When a (100) thin film of Al<sub>3</sub>Ta (about 8 Å thick, with Ga for the outermost Al) is calculated with DFT (PBE), the workfunction is 4.40 eV.
We ran r2SCAN+D3(BJ) on a 2D slab of α-OSn (1 layer) (remark: doubtful: it includes the strain energy of another functional's geometry) and found that its ΔE<sub>f</sub> is -1.35 eV/atom.
When the (11-20) facet of AlB2-type B<sub>2</sub>Ta in P6/mmm (9.3 Å film) is calculated with PET-OMat-S (machine-learned potential), the specific surface energy is 2.48 J/m2.
We ran WC on the (110) surface of BaCaSi4 in C2221 (13.0 Å film) (remark: doubtful: it includes the strain energy of another functional's geometry) and found that its specific surface energy is 0.79 J/m2.
When a neutral hydrogen interstitial defect (H<sub>i</sub>) in Ge<sub>3</sub>Si in P-6m2 (32-atom cell) is calculated with GFN1-xTB (tight binding) (remark: doubtful), the calculated electronic gap between occupied and empty levels is 0.000 eV.
When zinc-blende CGe is calculated with DFT (PBE), the B<sub>0</sub> is 171 GPa.
When the (11-20) facet of InLiTe<sub>2</sub> in P3m1 (11.3 Å film) is calculated with HSE06 hybrid DFT, the calculated band gap is 1.71 eV. In experiments on bulk InLiTe2 (tetragonal, I-42d), the band gap is 1.5 eV (direct).
When the (001) facet of N<sub>3</sub>NbTi<sub>2</sub> in I4/mmm (19.2 Å film) is calculated with r2SCAN meta-GGA, the mean density of states in a window of roughly ±0.2 eV centred on E<sub>F</sub> is 0.434 states/eV per atom.
When a 2D slab of As<sub>2</sub>Br<sub>2</sub>HfZr in P2/m (1 layer) is calculated with PBE+D3(BJ), the mean density of states in a window of roughly ±0.2 eV centred on E<sub>F</sub> is 0.223 states/eV per atom.
We ran PET-OMat-S (machine-learned potential) on the (111) facet of fluorite-type Cl<sub>2</sub>Sr in Fm-3m (12.0 Å film) and found that its specific surface energy is 0.17 J/m2.
When Ge<sub>3</sub>Si<sub>5</sub> in R3m is calculated with GFN1-xTB (tight binding), the calculated largest energy gap near the Fermi level is 0.236 eV and the calculated electronic gap between occupied and empty levels is 0.236 eV.
We ran PET-MAD-S 1.6 (machine-learned potential) on the (001) facet of B<sub>4</sub>Co<sub>2</sub>Mo in Immm (18.5 Å film) and found that its specific surface energy is 2.43 J/m2.